ωB97X-D3(BJ) predicts that the homogeneous gas-phase protolytic reaction between HfFI3 and HI producing HfI4 and HF has a newly formed Hf–I bond distance in product 1 of 2.64 angstrom, a Mayer bond order of the new Hf-I bond in the first product of 1.26, a q_Hf (Hirshfeld, product 1) of 0.39 e, a r(H–F) for the bond formed in the second product of 0.93 angstrom and a Mayer bond order of the new H-F bond in the second product of 0.97. ωB97X-D3(BJ) gives the gas-phase protolysis Hf(OH)2I2 + H2O → Hf(OH)3I + HI a Hf–I bond distance (reacting bond, first reactant) of 2.69 angstrom, a Mayer bond order of the first reactant's reacting hafnium–iodine bond of 1.07, a net charge on the Hf atom in reactant 1 by Hirshfeld partitioning of 0.66 e, a R_H–O (reacting bond in reactant 2) of 0.96 angstrom and a MBO of the reacting H–O bond in reactant 2 of 1.00.